Calculated properties

Formula & Space group & Case & Functional & Remark & Result \\
\hline
In2O3 in the amorphous phase & - & In atom (bonded to 6 O; 3.85 Å from the defect) at an O vacancy with one H 2.1 Å away (charge -1; as H on metal; the missing O was bonded to 3 In; the metals nearest to the vacant site are In at 1.6 Å, In at 1.8 Å, In at 2.1 Å, In at 3.6 Å and In at 3.8 Å) & r2SCAN & such values missed their lab check, which had only other elements; a learned potential made the glass; it may ionize in a larger cell; metals trap two of the electrons, and in HSE06 such forms are almost never as stable as charge +1 & quadrupole coupling C_Q of ¹¹⁵In -138 MHz; field-gradient asymmetry η 0.65 \\
bare Cu(111) & - & O atom (bonded to C and Al) of intact adsorbed Al(OMe)3, coverage 1.14 per nm² & r²SCAN ΔSCF on r²SCAN+rVV10 geometries & its lab check passed, but had no case like this & core-level O 1s binding energy (from the Fermi level, calibrated to one measured line) 530.82 eV \\
4H-SiC & - & Ge_Si–H_i pair, quasi-cubic (k) Si site, total magnetic moment 0 μB for q = +1 and 1 μB for q = 0, metastable configuration for q = +1 & HSE06 + one-dimensional multiphonon theory & one charge is never the lowest (negative U); one vibration describes it poorly; from an extrapolated curve; other routes probably dominate; such values missed their lab check badly, and real capture can be far faster & direct multiphonon capture cross-section at 300 K (electron capture at charge +1) 7.3e-16 cm²; direct multiphonon capture cross-section at 150 K (electron capture at charge +1) 1.3e-15 cm²; direct multiphonon capture cross-section at 450 K (electron capture at charge +1) 7.9e-16 cm²; direct multiphonon capture coefficient at 300 K (electron capture at charge +1) 1.4e-08 cm³/s; activation energy of the capture cross-section near 300 K (electron capture at charge +1) -0.01 eV \\
Ta(CH3)3Cl2 adsorbed on the Si-terminated TaSi2(10-12) surface precovered with 11.8 Si atoms/nm² & - & supercell area of 1.53 nm² & r²SCAN+rVV10//rev-vdW-DF2 & the same calculation in rev-vdW-DF2 missed its lab check on clean surfaces & adsorption energy (negative if bound) -0.73 eV; change in adsorption energy from the clean surface (positive if weaker) 0.53 eV \\
a 6-atom Sn cluster on bare CoSi2(111), ending in a Si-Co-Si trilayer & - & lowest flat-lying form & r²SCAN+rVV10 & - & shortest Sn-Sn distance within the cluster 3.07 Å; shortest distance to a surface Co atom 2.69 Å; net Bader charge on the cluster 1.75 e; net Hirshfeld spin moment on the cluster 0.0 μB; adhesion energy against the free cluster frozen in this shape (positive if bound) 13.77 eV \\
zinc blende GaN with Cr on 16.7% of the cation sites & - & stress-free, one quasi-random Ga40Cr8N48 cell & r²SCAN+rVV10 & - & mean Bader charge of Ga 1.65 e; mean Bader charge of Cr 1.55 e; mean Bader charge of N -1.63 e \\
dissociation of adsorbed N2O into adsorbed NO and N on CO-precovered Ru(0001) (9.8 CO per nm²) & - & supercell area of 1.02 nm² & harmonic transition-state theory on RPBE//rev-vdW-DF2 & the barrier may be too high, as the path starts above the reactants' lowest state & log10 of the backward rate constant in s⁻¹ (300 °C, per site at unit coverages) -2.6; log10 of the reaction probability per collision from the gas (300 °C, if the layer doesn't block it) -10.0 \\
monoclinic ZrO2 & P21/c & F_O–Sr_Zr pair, charge 0, spin 1/2, on the O site with 3 Zr at a mean 2.09 Å, about C1 symmetry, nucleus: Zr with 7 O at 2.05 to 2.25 Å, 3.12 Å from the atom with the most spin & PBEsol on HSE06 geometries & this charge is never the stable one; the isotropic part is numerically unsure by about 3 MHz; the isotropic part lacks core polarization & isotropic ⁹¹Zr hyperfine coupling a 4.02 MHz \\
single Pt atom adsorbed on Ta(110) at a biaxial strain of −1.5% & - & - & transition-state theory on PBEsol with r²SCAN+rVV10's prefactor & not checked against measurements & rate per path of hopping in the easiest direction (25 °C) 12 s⁻¹; rate per path of hopping in the easiest direction (100 °C) 1900 s⁻¹; rate per path of hopping in the easiest direction (250 °C) 630000 s⁻¹; rate per path of hopping in the easiest direction (400 °C) 1.6e+07 s⁻¹ \\
amorphous Ga-Zn oxide (Ga:Zn = 1:5) & - & O atom (neighbours Ga at 1.84 Å (which has 4 O), Zn at 1.88 Å (4 O), Zn at 1.91 Å (4 O)), defect-free, quenched sample 4, 1 eV broadening, energy scale calibrated to ZnO's measured peak & r²SCAN with a full core hole & not checked against measurements; a learned potential made the glass & peak cross-section of the O K-edge absorption (1st of 2 peaks) 0.82 Mb; peak cross-section of the O K-edge absorption (2nd of 2 peaks) 1.16 Mb \\
cubic diamond (C) & - & Mg_C–Sn_C pair, charge 0, atom: Mg with 9 C at 1.84 to 2.07 Å and 1 Sn at 2.26 Å, part of the defect & PBEsol ΔSCF on r²SCAN geometries & such values missed their lab check, which had only other elements; one k-point can split like atoms by about 0.3 eV; the frozen core may make Mg's shifts 10 to 20% too large & core-level Mg 2p binding-energy shift (relative to Mg on C's site at charge -2) 4.78 eV \\
planar-constrained hexagonal h-AlN with 8.33% of the cations replaced by Mg and 8.33% by Ti & - & εxx = εyy = +1% referred to the wurtzite phase's (0001) plane, one SQS realization, Al40Mg4Ti4N48 & PBEsol & not checked against measurements & energy relative to the wurtzite film 215.0 meV per formula unit \\
Hf0.5Zr0.5O2 (polar orthorhombic Pca2₁) doped with Zn on 3.12% of the cation sublattice and charge-balanced by vacancies on 1.56% of O sites & - & biaxially strained (0%) (111) film, single Zr16Hf15ZnO63 SQS, coherent polarization reversal through the tetragonal structure & HSE06 on r²SCAN+rVV10 geometries & not checked against measurements & switching barrier 45.0 meV per formula unit \\
surface-bound Al(C2H5)F2 on aluminum-terminated NiAl(100) & - & - & r²SCAN+rVV10//rev-vdW-DF2 & the same calculation in rev-vdW-DF2 missed its lab check & adsorption energy (negative if bound) -2.94 eV; formation energy (against Al(s), CH4(g), HF(g) and H2(g)) -4.06 eV \\
AlSb & F-43m & Si on Al's site, charge -1, Si relaxed off the site, like an interstitial beside a vacancy & PBEsol & from a small supercell, whose images affect the defect strongly & on-site force constant of Si (softest direction) 3.8 eV/Å²; on-site force constant of Si (intermediate direction) 7.7 eV/Å²; on-site force constant of Si (stiffest direction) 7.8 eV/Å² \\
α-Al2O3 & R-3c & Pt_Al defect, orientational average, Pt in an off-center position, net defect charge -3, free-carrier scattering omitted & HSE06 (partly with r²SCAN force constants) + T-matrix and Boltzmann transport & the same calculation in r2SCAN missed its lab check on dopants that give free carriers; the defect's scattering is probably a little low; may not be converged in the phonon mesh & threshold defect concentration (lowering the lattice thermal conductivity at 300 K by 10%) 7.3e+18 cm⁻³; threshold defect concentration (lowering the lattice thermal conductivity at 300 K by 50%) 1.1e+20 cm⁻³ \\
the gas-phase ion-pair formation e⁻ + CoCp(CO)(py) → CoCp(py)⁻ + CO⁺ + e⁻ & - & py: pyridine & B2GP-PLYP-D3(BJ)//ωB97X-D3(BJ) & not checked against measurements; the double hybrid and the other functionals disagree; a ground state's spin is unsure; spin-contaminated & thermochemical threshold energy at 0 K 13.95 eV \\
amorphous In-Zn oxide (In:Zn = 1:3) & - & O atom (bonded to 1 In and 3 Zn; 3.64 Å from the defect) at an O vacancy (charge +2; the missing O was bonded to 1 In and 3 Zn; nearest metals Zn at 2.1 Å, Zn at 2.1 Å, In at 2.5 Å, Zn at 2.8 Å and In at 3.3 Å) & r2SCAN & not checked against measurements; a learned potential made the glass; without the cell's charged background, about 0.2 eV higher per unit of positive charge; with the core hole its sign may differ & initial-state O 1s binding-energy shift (relative to its element's mean in the defect-free film) 0.08 eV; initial-state O 1s binding-energy shift (relative to the same atom without the defect) 0.07 eV \\
Cu at the Σ5 (310)[001] symmetric tilt grain boundary in bcc W & - & 1.26 solute atoms per nm² & RPBE & the same calculation in r2SCAN missed its lab check & segregation energy from its most stable site in bulk W (negative if bound) (most stable site) -0.65 eV \\
single Sn adatom on Si(100)-(2×1):Cl (1 Cl per Si dimer atom) & - & - & transition-state theory on rev-vdW-DF2 with r²SCAN+rVV10's prefactor & the same calculation in r2SCAN+rVV10 missed its lab check on barriers; the adatom is metastable, as it's lower once it enters or rearranges the surface & rate per path of hopping in the easiest direction (25 °C) 0.057 s⁻¹; rate per path of hopping in the easiest direction (100 °C) 28 s⁻¹; rate per path of hopping in the easiest direction (250 °C) 33000 s⁻¹; rate per path of hopping in the easiest direction (400 °C) 1.7e+06 s⁻¹ \\
zinc-blende InP & - & Hf_i defect, in the lowest-lying minimum on its diffusion path & HSE06 & the same calculation in r2SCAN missed its lab check & relaxation volume (charge +2, Fermi level at the valence band top) 29.5 Å³; relaxation volume (charge +2, Fermi level at the conduction band bottom) 57.9 Å³ \\
anatase (TiO2) & - & F_O–N_O pair, charge 0, Cs symmetry, atom: the defect's F, with 3 Ti, 1 O and 1 N as neighbours & r2SCAN & - & single-atom (Einstein) wavenumber (stiffest axis, with all other atoms held) 470 cm-1; single-atom (Einstein) wavenumber (middle axis, with all other atoms held) 269 cm-1; single-atom (Einstein) wavenumber (softest axis, with all other atoms held) 195 cm-1 \\
HCOOH* → HCOO* + H* on Mo(321) precovered with 5.4 I/nm² & - & supercell area of 1.11 nm² & RPBE//rev-vdW-DF2 & any barrier to entering the layer is left out & energy of the transition state relative to the gas-phase reactant 0.85 eV \\
amorphous Ga-Zn-O with Ga:Zn = 5:1 & - & O atom (bonded to 3 Ga at 1.84 to 1.95 Å), pristine, quenched model 6 & r²SCAN with semicore states & such values missed their lab check; a learned potential made the glass & quadrupole coupling C_Q of ¹⁷O 5.59 MHz \\
amorphous In-Ga-Zn oxide (In:Ga:Zn = 3:1:1) & - & O atom (of a hydroxyl; neighbours Zn at 2.10 Å (which has 3 O), In at 2.30 Å (6 O), In at 2.36 Å (6 O); H at 0.981 Å; 0.98 Å from the defect) at interstitial H (charge -1; as a hydroxyl; nearest metals In at 2.6 Å, Zn at 2.8 Å, In at 2.8 Å, In at 2.9 Å and In at 3.0 Å) & r2SCAN & such values missed their lab check; a learned potential made the glass; it may ionize in a larger cell; metals trap two of the electrons, and in HSE06 such forms are almost never as stable as charge +1; includes a lasting rearrangement of the glass & quadrupole coupling C_Q of ¹⁷O -5.69 MHz; field-gradient asymmetry η 0.29 \\
Ge–O bond cleavage in Ge(OH)3-OH by F⁻ in aqueous solution & - & 1 M etchant, 3 more waters treated explicitly, associative channel & LC-ωPBE-D3(BJ)/SMD//B3LYP-D4 & this method missed its lab check; the change with temperature is unreliable & log10 of the Eyring rate per bond in s⁻¹ (80 °C, 1 mol/L of etchant) -0.6 \\
an O vacancy near the interface of SiO2 on 4H-SiC(1-100) & - & 0.4 Å into the amorphous SiO2 from interface 1, at a site bonded to 2 Si & HSE06 & one site in one model; its rebonding leaves an atom further out short of a bond; involves a charge that breaks a bond of the interface's own; this method missed its lab check & effective correlation energy U (charge 0) 2.62 eV; effective correlation energy U (charge -1) 0.51 eV \\
ferroelectric TaLiO3 & R3c & Be_Ta defect & r²SCAN with HSE06 band edges & the carriers may be the host's own; a charge may not be stable; the host's gap is unsure; the carriers probably lie mostly on the host's atoms & transition level above valence band (+3/+2) 0.53 eV; transition level below conduction band (+3/+2) 4.91 eV \\
amorphous Ga-Zn-O with Ga:Zn = 1:2 & - & O atom (bonded to 1 Ga and 2 Zn; 3.13 Å from the defect) at interstitial H (charge -1; as H on metal; nearest metals Zn at 1.7 Å, Ga at 1.7 Å, Ga at 2.7 Å, Zn at 2.8 Å and Zn at 3.1 Å) & r2SCAN & not checked against measurements; a learned potential made the glass; usually not the lowest form at this charge; without the cell's charged background, about 0.2 eV higher per unit of positive charge; with the core hole its sign may differ & initial-state O 1s binding-energy shift (relative to its element's mean in the defect-free film) -0.13 eV; initial-state O 1s binding-energy shift (relative to the same atom without the defect) 0.21 eV \\
PbZr0.5Ti0.5O3(001) thin-film capacitor (polar tetragonal P4mm phase) with Rh-terminated RhAl(001) electrodes at zero bias (short circuit) & - & 16 cation planes thick, ending in (Zr,Ti)O2 below and PbO above, ordered alloy, CsCl-type RhAl strained to fit the film, abrupt single-domain model, polarized toward the top interface, planes counted from the interface that the polarization points away from & r²SCAN+rVV10 & not checked against measurements; the electrode is strained by up to 5.2% & density of states at the Fermi level in cation plane 7 1.4e-06 per eV per cation; density of states at the Fermi level in cation plane 8 2.6e-07 per eV per cation; density of states at the Fermi level in cation plane 9 1e-06 per eV per cation; density of states at the Fermi level in cation plane 10 2.2e-06 per eV per cation; density of states at the Fermi level in cation plane 11 2.5e-05 per eV per cation; density of states at the Fermi level in cation plane 12 7.6e-05 per eV per cation \\
wurtzite GaN & P63mc & Ca_Ga–Sn_Ga pair, minimum-energy configuration at every charge state & HSEsol & not checked against measurements & lowest principal value of the elastic dipole (positive if it expands the crystal) (charge 0) 17.7 eV; middle principal value of the elastic dipole (positive if it expands the crystal) (charge 0) 23.8 eV; highest principal value of the elastic dipole (positive if it expands the crystal) (charge 0) 24.0 eV \\
In-Ga-Zn oxide (amorphous, 1:1:2 metal atomic ratio) & - & O atom (bonded to 4 Zn; 3.78 Å from the defect) at an O vacancy holding one H (charge +1; as H on metal; the missing O was bonded to 2 Ga and 1 Zn; nearest metals Ga at 1.8 Å, Zn at 2.2 Å, Ga at 2.9 Å, Zn at 3.1 Å and Zn at 3.2 Å) & LAK on r²SCAN geometries & such values missed their lab check; a learned potential made the glass; includes a lasting rearrangement of the glass & quadrupole coupling C_Q of ¹⁷O -2.32 MHz \\